{"compound": "(116) SmNi2P2 surface", "space_group": "I4/mmm", "system": "no spin", "method": "DFT (r2SCAN)", "electron work function [eV]": 3.68}